1. MgCdPt₄Ga₂ (Cmmm): rev-vdW-DF2 (remark: doubtful: the cell and its end members may not have kept one structure) mixing enthalpy with respect to I4/mmm MgPt₂Ga and I4/mmm CdPt₂Ga 4.947 meV per atom